We ran DFT-r2SCAN on Al2 Cu1 Ir1 (P4/mmm) and found that its C33 is 225.8 GPa, its C44 is 124.5 GPa, its Poisson's ratio (Hill) is 0.289, its longitudinal acoustic velocity (polycrystalline average) is 5.585 km/s, its transverse wave speed cT in a polycrystalline solid is 3.043 km/s and its Debye temperature (elastic) is 427.9 K.

We ran DFT-PBEsol on AlInN2 (R-3m) and found that its C33 is 470.1 GPa, its C44 is 121.1 GPa, its Poisson's ratio (Hill) is 0.241, its longitudinal acoustic velocity (polycrystalline average) is 7.628 km/s, its transverse wave speed cT in a polycrystalline solid is 4.458 km/s and its Debye temperature (elastic) is 674.3 K.

When HfZrTi2N4 (P4/mmm) is calculated with DFT-PBEsol, the C33 is 626.4 GPa, the C44 is 144.3 GPa, the Poisson's ratio (Hill) is 0.235, the longitudinal acoustic velocity (polycrystalline average) is 7.949 km/s, the transverse wave speed cT in a polycrystalline solid is 4.681 km/s and the Debye temperature (elastic) is 703.4 K.

We ran DFT-PBEsol on ZrHfO4 (I41/a) and found that its C33 is 324.1 GPa, its C44 is 31.58 GPa, its Poisson's ratio (Hill) is 0.330, its longitudinal acoustic velocity (polycrystalline average) is 5.958 km/s, its transverse wave speed cT in a polycrystalline solid is 3.001 km/s and its Debye temperature (elastic) is 451.3 K.